DFT results

AgCuAl3 [P-3m1, No. 164] / DFT (r2SCAN) / density of states N(E) averaged over approximately EF ± 0.4 eV 0.258 states/eV per atom
Hf2TaSSe5, Bi_Ta defect in a sheet, site fraction 1/5 / hybrid DFT (HSE06) / density of states N(E) averaged over approximately EF ± 0.4 eV 0.132 states/eV per atom
Mg3IrZn8 [P3m1], neutral Zn-on-Mg antisite (next to 1 Ir, 3 Mg and 12 Zn), 36-atom cell / optPBE-vdW / density of states N(E) averaged over approximately EF ± 0.4 eV 0.274 states/eV per atom
W2V2S5Te3 [Pm, No. 6], S_W[0] defect (3-fold site), calculated in a cell of 24 atoms / HSE06+D3(BJ) / density of states N(E) averaged over approximately EF ± 0.4 eV 0.256 states/eV per atom